Relaxed structures from a DFT study of a Si vacancy near the interface of SiO2 on Si(111)

They can include metastable forms and reference structures, such as a clean host or a free molecule. Learned potentials proposed many of the starting structures, and made any amorphous part.

A periodic cell (H6O85Si181), relaxed in r2SCAN:
272
Lattice="11.5491 0 0 0 13.3358 0 -0.2515 0.7446 30.4363" pbc="T T T"
Si 7.558 0.17 0.621
Si 9.496 3.595 0.553
Si 11.394 0.272 0.708
Si 9.554 10.24 0.673
Si 1.812 10.25 0.724
Si 5.571 10.31 0.685
Si 3.736 0.37 0.777
Si 1.899 3.43 0.751
Si 5.606 3.579 0.787
Si 3.687 6.889 0.769
Si 11.531 6.866 0.752
Si 7.585 6.815 0.865
Si 7.579 2.434 1.331
Si 7.557 9.136 1.337
Si 1.805 12.5 1.433
Si 11.404 2.497 1.473
Si 9.575 5.762 1.525
Si 3.716 9.122 1.514
Si 11.452 9.111 1.496
Si 5.626 12.498 1.501
Si 9.491 12.457 1.468
Si 1.815 5.678 1.572
Si 5.613 5.785 1.581
Si 3.766 2.481 1.752
Si 7.57 2.431 3.709
Si 7.585 9.118 3.742
Si 11.434 9.119 3.849
Si 1.8 12.479 3.81
Si 9.489 12.455 3.822
Si 11.391 2.481 3.865
Si 9.535 5.746 3.89
Si 5.621 5.78 3.914
Si 3.735 9.106 3.863
Si 5.638 12.465 3.851
Si 3.727 2.465 4.04
Si 1.732 5.709 3.974
Si 9.459 1.353 4.596
Si 7.579 4.625 4.584
Si 1.801 7.986 4.63
Si 5.685 8.015 4.627
Si 9.501 8.003 4.605
Si 3.711 11.345 4.624
Si 7.572 11.327 4.584
Si 11.423 11.365 4.606
Si 1.76 1.347 4.666
Si 5.682 1.339 4.656
Si 3.708 4.698 4.735
Si 11.326 4.605 4.91
Si 9.308 1.616 6.929
Si 7.737 4.388 6.919
Si 7.604 11.34 6.94
Si 5.636 1.327 7
Si 1.762 1.359 7.023
Si 3.743 4.728 7.048
Si 5.767 7.947 6.979
Si 1.831 8.04 6.977
Si 9.544 7.997 6.978
Si 3.747 11.322 6.983
Si 11.391 11.459 6.962
Si 11.288 4.591 7.404
Si 7.584 0.239 7.725
Si 5.701 3.565 7.729
Si 7.707 6.72 7.742
Si 1.777 10.289 7.749
Si 3.713 0.22 7.774
Si 11.287 0.409 7.758
Si 1.838 3.58 7.836
Si -0.066 6.919 7.812
Si 3.786 6.954 7.779
Si 5.713 10.204 7.755
Si 9.529 10.248 7.756
Si 9.872 3.781 9.733
Si 3.81 0.283 10.136
Si 7.676 0.302 10.067
Si 11.462 0.31 10.111
Si 5.831 3.621 10.061
Si 7.695 6.922 10.104
Si 3.838 6.967 10.122
Si 1.864 10.294 10.099
Si 5.752 10.292 10.107
Si 9.585 10.3 10.12
Si 1.98 3.609 10.163
Si 0.011 7.02 10.153
Si 7.871 2.588 10.647
Si 0 2.55 10.849
Si 3.923 2.527 10.889
Si 1.927 5.85 10.919
Si 5.754 5.826 10.889
Si 9.661 5.861 10.852
Si 3.806 9.2 10.868
Si 7.676 9.168 10.887
Si 1.855 12.512 10.861
Si 5.758 12.522 10.902
Si 9.553 12.521 10.936
Si -0.043 9.215 10.961
Si 7.792 2.533 13.067
Si -0.026 2.536 13.199
Si 3.896 2.564 13.226
Si 9.651 5.851 13.207
Si 3.807 9.195 13.209
Si 1.863 12.484 13.211
Si 1.94 5.849 13.278
Si 5.745 5.822 13.25
Si -0.053 9.176 13.329
Si 7.685 9.185 13.254
Si 5.756 12.517 13.267
Si 9.541 12.521 13.311
Si 1.943 1.411 13.814
Si 5.838 1.452 13.927
Si 7.729 4.724 13.897
Si 5.738 8.072 13.933
Si 0.007 4.736 14.026
Si 3.807 11.404 14.012
Si 9.627 1.431 14.072
Si 9.559 8.037 14.108
Si 1.915 8.073 14.051
Si -0.084 11.413 14.066
Si 3.832 4.751 14.176
Si 7.632 11.378 14.164
Si 1.972 1.383 16.102
Si 7.746 4.686 16.216
Si 5.806 1.455 16.285
Si 5.729 8.07 16.251
Si 0.03 4.744 16.376
Si 1.925 8.074 16.406
Si 3.779 11.388 16.367
Si 11.408 11.393 16.423
Si 9.649 1.445 16.475
Si 9.516 7.969 16.508
Si 3.822 4.753 16.625
Si 7.586 11.356 16.593
Si 3.872 13.645 16.973
Si 0.109 13.653 17.042
Si 5.859 3.667 17.133
Si 7.486 6.815 17.137
Si 1.804 10.315 17.098
Si 1.859 3.475 17.157
Si 9.659 3.709 17.229
Si 0.001 6.963 17.166
Si 7.66 13.67 17.151
Si 3.891 7.073 17.297
Si 5.591 10.183 17.268
Si 9.522 10.184 17.299
H 3.864 13.742 18.454
O 0.563 0.482 18.629
O 1.568 3.009 18.734
O 6.204 3.885 18.746
O 6.947 6.483 18.689
O 1.675 10.349 18.731
O 7.463 0.554 18.777
O 9.76 3.934 18.872
O 4.168 7.458 18.904
O 5.278 9.868 18.882
O 9.566 9.95 18.947
Si 1.218 1.646 19.546
Si 0.201 6.855 19.497
Si 6.598 5.191 19.636
Si 4.568 8.743 19.846
H 1.245 5.872 19.87
O 10.288 6.303 20.037
O 0.632 8.317 20.115
O 7.987 11.682 20.064
Si 8.044 13.291 20.146
Si 9.556 4.851 20.207
Si 1.644 9.595 20.153
O 2.546 1.08 20.272
Si 8.919 10.395 20.362
O 9.557 13.795 20.354
O 7.962 4.941 20.466
O 3.173 9.217 20.517
O 5.336 5.389 20.647
O 0.142 1.926 20.715
O 5.56 8.487 21.122
O 8.014 9.254 21.058
O 1.146 10.675 21.237
Si 10.657 0.913 21.44
O 10.073 10.758 21.41
O 7.197 13.798 21.39
O 10.175 4.187 21.524
O 4.764 1.386 21.556
Si 3.166 1.449 21.71
Si 6.728 9.166 22.042
Si -0.101 11.312 22.023
O -0.127 12.926 21.958
O 2.703 2.943 22.147
Si 5.189 5.516 22.257
Si 6.038 0.877 22.394
O 10.028 1.803 22.646
O 1.375 6.784 22.599
O 6.308 10.637 22.578
O 6.628 6.103 22.683
O 3.932 6.441 22.736
Si 10.439 3.368 22.878
O 2.648 13.757 22.861
O 5.112 4.099 23.035
H 0.586 7.176 22.978
O 0.424 3.455 23.29
O 5.592 12.986 23.316
O 6.612 2.015 23.372
Si 1.993 3.381 23.545
O 7.094 8.416 23.453
Si 2.558 6.329 23.614
O -0.004 10.834 23.552
Si 6.039 11.555 23.877
Si 7 6.904 24.02
Si 5.974 3.277 24.125
O 9.665 4.033 24.115
O 2.486 4.795 24.09
Si 2.264 0.687 24.422
O 8.397 6.341 24.649
O 2.342 2.278 24.674
O 0.742 13.587 24.693
O 7.189 4.077 24.794
O 4.811 11.031 24.781
O 2.288 10.852 24.941
O 7.332 11.704 24.854
H 9.85 13.062 24.879
O 2.377 7.144 25.015
Si 0.706 10.561 24.966
Si 8.613 4.77 25.063
O 5.767 6.634 25.064
O 4.994 2.851 25.338
O 0.564 8.999 25.304
O 3.298 13.221 25.37
Si 3.539 11.631 25.577
Si 11.095 13.039 25.641
Si 1.464 7.92 26.102
O 0.002 11.526 26.056
Si 7.522 11.928 26.45
O 9.046 4.636 26.616
Si 5.704 6.258 26.648
O 7.487 13.5 26.826
Si 5.054 3.237 26.909
O 8.926 11.256 26.904
O 5.768 4.69 27.024
O 0.344 7.103 26.971
O 10.922 13.936 26.964
O 7.013 7.012 27.18
O 2.456 8.579 27.204
O 3.753 11.389 27.166
O 4.338 6.779 27.304
O 6.35 11.185 27.253
O 3.598 3.304 27.586
O 5.88 2.097 27.692
O 8.445 2.387 27.815
O 10.896 3.136 27.776
O 10.626 9.341 27.816
Si 7.264 1.316 27.939
O 1.531 1.757 27.923
Si 9.381 3.689 27.886
Si -0.069 1.648 28.044
Si 5.001 10.794 28.014
O 9.46 7.016 28.078
Si 10.9 7.75 28.086
Si 3.719 8.048 28.069
O 4.856 9.19 28.122
Si 9.302 10.24 28.104
Si 7.965 7.588 28.313
O 8.065 9.202 28.292
Si 2.652 2.625 28.696
O 9.2 4.418 29.327
O 7.26 14.011 29.421
O 11.044 1.101 29.5
O 9.462 11.093 29.464
O 5.058 11.365 29.516
O 3.482 1.568 29.616
O 1.938 3.798 29.587
O -0.015 7.562 29.556
O 3.289 7.617 29.559
H 5.153 4.365 29.747
O 7.294 7.155 29.701
H 1.577 10.947 29.668

A periodic cell (H6O85Si181, charge +1, net moment 1 μB), relaxed in r2SCAN:
272
Lattice="11.5491 0 0 0 13.3358 0 -0.2515 0.7446 30.4363" pbc="T T T"
Si 9.551 3.623 0.558
Si 7.627 0.208 0.655
Si 11.45 0.289 0.692
Si 1.968 3.454 0.744
Si 0.042 6.897 0.736
Si 1.865 10.276 0.702
Si 5.619 10.344 0.671
Si 9.599 10.272 0.669
Si 3.794 0.394 0.773
Si 5.693 3.602 0.828
Si 3.77 6.92 0.754
Si 7.628 6.852 0.849
Si 7.601 9.172 1.331
Si 7.663 2.467 1.41
Si 11.468 2.511 1.446
Si 1.863 12.521 1.42
Si 1.903 5.716 1.502
Si 9.621 5.803 1.489
Si 11.503 9.14 1.471
Si 3.768 9.155 1.498
Si 5.686 12.528 1.5
Si 9.556 12.485 1.493
Si 5.687 5.81 1.613
Si 3.834 2.502 1.75
Si 7.633 9.163 3.735
Si 7.665 2.475 3.806
Si 11.485 2.496 3.828
Si 9.604 5.801 3.849
Si 11.491 9.143 3.822
Si 3.792 9.151 3.844
Si 1.863 12.498 3.796
Si 1.888 5.774 3.867
Si 5.704 12.502 3.853
Si 9.562 12.497 3.855
Si 3.808 2.489 4.038
Si 5.728 5.811 3.951
Si 1.866 8.023 4.598
Si 9.548 8.046 4.582
Si 5.73 8.062 4.62
Si 3.775 11.381 4.62
Si 7.632 11.366 4.597
Si 11.492 11.373 4.596
Si 1.841 1.361 4.652
Si 5.757 1.367 4.677
Si 9.571 1.397 4.659
Si 3.802 4.721 4.727
Si 7.695 4.678 4.667
Si 11.496 4.69 4.672
Si 1.881 8.037 6.949
Si 1.849 1.358 7.008
Si 5.743 1.362 7.018
Si -0.028 4.706 7.038
Si 3.823 4.719 7.045
Si 9.562 8.043 6.954
Si 5.728 8.058 6.972
Si 3.783 11.376 6.982
Si 7.643 11.364 6.958
Si 11.487 11.361 6.95
Si 9.574 1.397 7.055
Si 7.72 4.678 7.07
Si -0.044 6.951 7.739
Si 1.853 10.253 7.745
Si 7.652 0.24 7.783
Si 11.476 0.23 7.776
Si 3.792 0.26 7.78
Si 1.898 3.59 7.776
Si 5.755 3.591 7.777
Si 3.802 6.948 7.771
Si 7.641 6.933 7.759
Si 5.716 10.272 7.767
Si 9.564 10.261 7.756
Si 9.664 3.603 7.98
Si 3.769 0.252 10.142
Si 11.406 0.271 10.12
Si 1.825 3.591 10.111
Si 5.722 3.6 10.109
Si -0.033 6.931 10.091
Si 3.782 6.94 10.114
Si 7.62 6.899 10.111
Si 5.698 10.239 10.12
Si 1.818 10.258 10.095
Si 9.554 10.258 10.12
Si 7.609 13.556 10.125
Si 11.37 2.549 10.753
Si 9.593 5.859 10.839
Si 7.602 2.428 10.895
Si 3.791 2.496 10.895
Si 1.879 5.809 10.911
Si 5.688 5.805 10.921
Si 7.647 9.145 10.924
Si 3.755 9.161 10.886
Si 1.817 12.484 10.886
Si 5.695 12.45 10.945
Si 11.457 9.148 10.952
Si 9.512 12.471 10.967
Si 11.376 2.522 13.13
Si 3.787 2.539 13.233
Si 7.638 2.457 13.226
Si 9.568 5.79 13.185
Si 3.746 9.157 13.223
Si 1.803 12.448 13.224
Si 1.867 5.814 13.27
Si 5.672 5.797 13.277
Si -0.108 9.122 13.322
Si 7.625 9.158 13.28
Si 5.688 12.475 13.305
Si 9.484 12.478 13.338
Si 1.822 1.391 13.776
Si 7.645 4.688 13.932
Si 5.688 1.394 14.023
Si -0.068 4.702 14.015
Si 5.678 8.045 13.96
Si 3.743 11.361 14.033
Si 9.545 1.385 14.109
Si 1.858 8.03 14.063
Si 9.499 8.001 14.111
Si 11.41 11.366 14.076
Si 3.754 4.724 14.189
Si 7.575 11.348 14.204
Si 1.868 1.366 16.07
Si 7.679 4.659 16.248
Si 5.674 8.046 16.276
Si 5.688 1.412 16.365
Si -0.041 4.713 16.366
Si 1.866 8.035 16.418
Si 3.713 11.35 16.38
Si 11.356 11.358 16.431
Si 9.582 1.409 16.506
Si 9.463 7.93 16.516
Si 3.754 4.731 16.635
Si 7.53 11.328 16.628
Si 3.745 13.604 16.987
Si 1.792 3.452 17.143
Si 1.748 10.274 17.111
Si 0.045 13.621 17.062
Si 5.785 3.641 17.159
Si 9.6 3.679 17.243
Si 7.431 6.788 17.165
Si -0.055 6.925 17.175
Si 7.584 13.646 17.179
Si 3.838 7.049 17.322
Si 5.533 10.159 17.291
Si 9.476 10.153 17.311
H 3.648 13.68 18.463
O 0.549 13.786 18.631
O 1.513 2.987 18.716
O 6.905 6.463 18.717
O 1.638 10.311 18.741
O 7.412 0.544 18.801
O 6.134 3.872 18.762
O 9.726 3.908 18.879
O 4.129 7.435 18.922
O 5.218 9.851 18.9
O 9.552 9.914 18.952
Si 1.191 1.628 19.547
Si 0.145 6.826 19.511
Si 6.551 5.166 19.661
H 1.184 5.84 19.889
Si 4.523 8.721 19.873
O 10.225 6.285 20.035
O 7.978 11.662 20.036
O 0.577 8.291 20.113
Si 9.513 4.823 20.218
Si 1.598 9.562 20.168
Si 8.025 13.269 20.155
O 2.534 1.095 20.265
O 9.538 13.78 20.339
Si 8.898 10.374 20.365
O 7.919 4.89 20.471
O 3.122 9.178 20.536
O 0.114 1.908 20.709
O 5.298 5.37 20.675
O 7.979 9.239 21.045
O 5.525 8.49 21.143
O 1.104 10.65 21.241
Si 10.628 0.898 21.438
O 10.04 10.742 21.424
O 7.198 13.755 21.417
O 4.773 1.387 21.529
O 10.153 4.175 21.531
Si 3.175 1.467 21.696
Si -0.132 11.299 22.035
O -0.154 12.912 21.955
O 2.729 2.968 22.127
Si 6.708 9.168 22.051
Si 5.181 5.518 22.287
Si 6.031 0.876 22.394
O 9.993 1.79 22.639
O 1.382 6.858 22.6
O 6.312 10.645 22.587
O 6.633 6.105 22.669
O 3.933 6.455 22.755
O 2.655 13.778 22.847
Si 10.436 3.345 22.877
H 0.6 7.261 22.983
O 5.109 4.115 23.089
O 0.432 3.391 23.247
O 5.568 12.996 23.322
O 6.614 2.023 23.353
Si 1.999 3.389 23.521
O 7.097 8.418 23.452
Si 2.547 6.359 23.615
O -0.017 10.838 23.566
Si 6.041 11.572 23.883
Si 7.024 6.899 24.007
Si 6 3.277 24.142
O 9.709 4.027 24.133
O 2.431 4.821 24.063
Si 2.283 0.711 24.411
O 8.425 6.34 24.625
O 2.379 2.303 24.657
O 0.758 13.618 24.678
O 7.231 4.068 24.795
O 4.823 11.038 24.794
O 7.341 11.749 24.849
O 2.297 10.878 24.933
H 9.866 13.091 24.877
O 2.385 7.16 25.025
Si 0.715 10.586 24.974
Si 8.648 4.775 25.063
O 5.798 6.619 25.053
O 0.581 9.027 25.323
O 5.05 2.834 25.37
O 3.314 13.242 25.36
Si 3.548 11.653 25.576
Si 11.116 13.074 25.633
Si 1.477 7.939 26.111
O 0.023 11.564 26.06
Si 7.543 11.965 26.445
O 9.088 4.671 26.618
Si 5.741 6.27 26.64
O 7.514 13.53 26.847
Si 5.105 3.251 26.932
O 8.945 11.286 26.897
O 10.948 13.985 26.947
O 5.816 4.707 27.034
O 0.348 7.123 26.968
O 7.043 7.047 27.162
O 2.473 8.585 27.219
O 6.369 11.225 27.245
O 3.762 11.42 27.168
O 4.37 6.797 27.278
O 3.642 3.325 27.59
O 5.924 2.128 27.746
O 8.494 2.414 27.79
O 10.941 3.172 27.806
O 10.643 9.372 27.819
O 1.568 1.776 27.924
Si 9.421 3.719 27.887
Si 7.315 1.349 27.959
Si -0.032 1.674 28.04
Si 3.766 8.069 28.046
Si 5.022 10.826 27.999
O 9.474 7.048 28.107
Si 10.916 7.78 28.084
O 4.892 9.22 28.082
Si 9.322 10.277 28.101
Si 7.977 7.628 28.307
O 8.083 9.241 28.295
Si 2.697 2.638 28.691
O 9.216 4.431 29.337
O 7.347 0.738 29.455
O 11.082 1.097 29.488
O 0.029 7.593 29.542
O 9.487 11.136 29.461
O 5.087 11.386 29.507
O 3.528 1.581 29.613
O 1.994 3.813 29.586
O 3.394 7.637 29.55
H 1.628 10.976 29.646
O 7.282 7.201 29.688
H 5.289 4.375 29.782

A periodic cell (H6O85Si181, charge +1, net moment 1 μB), relaxed in r2SCAN:
272
Lattice="11.5491 0 0 0 13.3358 0 -0.2515 0.7446 30.4363" pbc="T T T"
Si 9.559 3.614 0.557
Si 7.638 0.202 0.659
Si 11.461 0.28 0.691
Si 1.978 3.445 0.746
Si 0.051 6.886 0.738
Si 1.876 10.263 0.704
Si 5.629 10.335 0.672
Si 9.608 10.264 0.67
Si 3.803 0.384 0.771
Si 5.706 3.594 0.832
Si 3.785 6.908 0.764
Si 7.638 6.842 0.854
Si 7.611 9.162 1.333
Si 7.674 2.46 1.417
Si 11.478 2.502 1.445
Si 1.873 12.509 1.418
Si 1.914 5.706 1.506
Si 9.631 5.791 1.493
Si 3.78 9.143 1.502
Si 11.512 9.128 1.47
Si 5.696 12.52 1.499
Si 9.566 12.476 1.493
Si 5.704 5.797 1.628
Si 3.846 2.492 1.749
Si 7.643 9.152 3.738
Si 7.68 2.465 3.813
Si 11.498 2.484 3.826
Si 3.804 9.136 3.848
Si 11.501 9.128 3.82
Si 1.874 12.484 3.794
Si 1.901 5.759 3.871
Si 9.618 5.785 3.855
Si 5.715 12.492 3.853
Si 9.573 12.485 3.853
Si 3.822 2.477 4.038
Si 5.757 5.791 3.969
Si 1.855 1.348 4.649
Si 1.876 8.009 4.6
Si 5.743 8.047 4.625
Si 9.558 8.032 4.583
Si 3.786 11.368 4.62
Si 7.643 11.356 4.598
Si 11.503 11.358 4.591
Si 5.77 1.357 4.678
Si 9.586 1.383 4.657
Si -0.039 4.675 4.677
Si 3.82 4.709 4.726
Si 7.726 4.657 4.707
Si -0.051 11.339 6.943
Si 1.862 1.346 7.004
Si 5.755 1.351 7.02
Si 9.596 1.374 7.045
Si -0.009 4.679 7.04
Si 3.854 4.708 7.042
Si 1.889 8.019 6.951
Si 5.742 8.039 6.976
Si 9.57 8.03 6.956
Si 3.793 11.363 6.982
Si 7.652 11.355 6.959
Si 7.784 4.635 7.126
Si -0.041 6.93 7.737
Si 1.862 10.236 7.743
Si -0.058 0.204 7.766
Si 3.803 0.248 7.779
Si 7.666 0.231 7.781
Si 1.929 3.583 7.766
Si 5.783 3.58 7.784
Si 3.812 6.935 7.77
Si 7.657 6.908 7.764
Si 9.571 10.249 7.754
Si 5.727 10.258 7.767
Si 9.752 3.53 8.074
Si 3.766 0.255 10.141
Si 11.407 0.279 10.106
Si 1.804 3.584 10.095
Si 5.702 3.598 10.113
Si -0.033 6.932 10.089
Si 3.77 6.941 10.113
Si 7.588 6.918 10.113
Si 5.691 10.248 10.12
Si 1.815 10.262 10.093
Si 9.55 10.262 10.117
Si 7.612 13.565 10.123
Si 11.269 2.598 10.616
Si 7.579 2.437 10.909
Si 3.767 2.502 10.891
Si 1.871 5.8 10.908
Si 5.669 5.805 10.926
Si 9.565 5.986 10.915
Si 3.748 9.164 10.885
Si 7.638 9.163 10.931
Si 1.808 12.491 10.879
Si 5.695 12.463 10.944
Si 11.451 9.156 10.955
Si 9.514 12.478 10.96
Si 11.331 2.546 13.041
Si 3.763 2.544 13.228
Si 7.615 2.464 13.234
Si 9.549 5.818 13.232
Si 3.734 9.167 13.222
Si 1.792 12.462 13.216
Si 1.852 5.821 13.266
Si 5.655 5.807 13.281
Si 11.431 9.132 13.325
Si 7.611 9.171 13.287
Si 5.679 12.486 13.305
Si 9.475 12.487 13.331
Si 1.774 1.416 13.735
Si 7.623 4.697 13.941
Si 5.664 1.404 14.025
Si -0.081 4.7 14
Si 5.664 8.055 13.964
Si 3.731 11.373 14.028
Si 9.535 1.4 14.088
Si 1.847 8.037 14.061
Si 9.485 8.032 14.137
Si 11.402 11.379 14.07
Si 3.737 4.729 14.188
Si 7.565 11.362 14.206
Si 1.837 1.382 16.035
Si 7.663 4.667 16.255
Si 5.662 8.055 16.28
Si 5.669 1.419 16.366
Si -0.055 4.713 16.355
Si 1.854 8.041 16.414
Si 3.701 11.359 16.373
Si 11.346 11.366 16.426
Si 9.57 1.417 16.489
Si 9.451 7.943 16.535
Si 3.739 4.738 16.632
Si 7.519 11.336 16.631
Si 3.712 13.619 16.961
Si 1.779 3.455 17.134
Si 1.737 10.281 17.106
Si 0.032 13.63 17.051
Si 5.768 3.647 17.161
Si 9.587 3.682 17.238
Si 7.417 6.796 17.174
Si -0.065 6.924 17.169
Si 7.572 13.654 17.17
Si 3.825 7.056 17.322
Si 5.519 10.17 17.293
Si 9.47 10.168 17.319
H 3.59 13.705 18.435
O 0.546 13.789 18.617
O 1.51 2.986 18.706
O 6.891 6.469 18.725
O 1.634 10.313 18.736
O 7.414 0.554 18.794
O 6.116 3.877 18.765
O 9.719 3.908 18.874
O 4.115 7.441 18.923
O 5.202 9.859 18.9
O 9.557 9.939 18.961
Si 1.186 1.627 19.539
Si 0.135 6.824 19.506
Si 6.539 5.168 19.665
H 1.172 5.839 19.891
Si 4.511 8.728 19.874
O 10.213 6.287 20.026
O 7.958 11.667 20.036
O 0.568 8.291 20.101
Si 8.02 13.274 20.148
Si 9.506 4.823 20.213
Si 1.586 9.564 20.162
O 2.527 1.094 20.262
O 9.539 13.768 20.33
Si 8.888 10.385 20.371
O 7.912 4.887 20.468
O 3.11 9.183 20.539
O 0.107 1.906 20.699
O 5.289 5.37 20.682
O 7.971 9.24 21.038
O 5.515 8.495 21.142
O 1.081 10.65 21.231
Si 10.623 0.896 21.431
O 10.017 10.757 21.443
O 7.199 13.773 21.409
O 4.769 1.388 21.525
O 10.153 4.18 21.524
Si 3.171 1.468 21.692
Si 6.703 9.169 22.048
Si -0.143 11.303 22.039
O -0.158 12.916 21.96
O 2.725 2.969 22.12
Si 5.176 5.52 22.294
Si 6.03 0.883 22.389
O 9.978 1.791 22.624
O 1.383 6.889 22.605
O 6.312 10.646 22.586
O 6.631 6.103 22.671
O 3.93 6.46 22.762
O 2.655 13.78 22.845
Si 10.429 3.344 22.868
H 0.604 7.291 22.995
O 5.099 4.12 23.1
O 0.425 3.37 23.241
O 6.611 2.031 23.348
O 5.576 12.999 23.317
O 7.095 8.417 23.448
Si 1.992 3.388 23.513
Si 2.542 6.367 23.616
O -0.013 10.836 23.567
Si 6.045 11.576 23.881
O 2.408 4.827 24.049
Si 7.024 6.9 24.007
Si 5.999 3.279 24.145
O 9.707 4.03 24.125
Si 2.287 0.715 24.411
O 8.426 6.341 24.624
O 2.383 2.307 24.652
O 0.762 13.62 24.681
O 7.232 4.069 24.795
O 4.827 11.044 24.792
O 7.345 11.749 24.848
O 2.301 10.881 24.935
H 9.871 13.09 24.875
O 2.389 7.156 25.033
Si 0.72 10.586 24.976
Si 8.65 4.776 25.061
O 5.801 6.62 25.056
O 0.588 9.027 25.327
O 5.056 2.828 25.375
O 3.318 13.245 25.36
Si 3.552 11.657 25.576
Si 11.119 13.073 25.633
Si 1.479 7.936 26.118
O 0.026 11.564 26.061
Si 7.546 11.959 26.445
O 9.095 4.669 26.615
Si 5.745 6.268 26.642
Si 5.112 3.247 26.936
O 8.948 11.278 26.897
O 7.516 13.522 26.852
O 10.949 13.983 26.948
O 5.822 4.704 27.035
O 0.347 7.118 26.967
O 7.046 7.044 27.166
O 2.472 8.576 27.233
O 6.372 11.214 27.241
O 3.767 11.421 27.168
O 4.373 6.792 27.279
O 3.648 3.321 27.593
O 5.931 2.126 27.752
O 8.5 2.41 27.777
O 10.946 3.17 27.807
O 10.645 9.364 27.823
O 1.574 1.772 27.922
Si 9.426 3.715 27.883
Si 7.322 1.346 27.96
Si -0.027 1.671 28.04
Si 5.025 10.821 27.999
O 9.476 7.042 28.113
Si 10.918 7.772 28.087
Si 3.77 8.061 28.053
O 4.891 9.216 28.085
Si 9.325 10.271 28.103
Si 7.979 7.623 28.313
O 8.086 9.236 28.302
Si 2.703 2.631 28.691
O 9.217 4.421 29.336
O 7.362 0.74 29.458
O 11.09 1.093 29.488
O 0.035 7.581 29.543
O 9.492 11.131 29.462
O 5.097 11.381 29.508
O 3.533 1.572 29.611
O 2.001 3.806 29.588
O 3.412 7.623 29.559
H 1.641 10.96 29.648
O 7.284 7.193 29.693
H 5.304 4.373 29.786
